ωB97X-D3(BJ) run on gaseous OsH2⁺, quartet, cation of: osmium dihydride finished: distance from the osmium centre to a ligand hydrogen atom = 1.621 Å, bond angle ∠(H–Os–H) = 38 deg